Computed values

Nb in place of one Sc atom 2.6 Å below the Al/Sc-terminated Al3Sc(111) surface by RPBE on rescaled rev-vdW-DF2 geometries (remark: the same calculation in rev-vdW-DF2 missed its lab check on pure metals) => substitution energy of Nb for Sc relative to bulk Nb and bulk Sc 0.28 eV, seg. energy (ref. like site at depth 4.9 Å, negative favors this site) -0.19 eV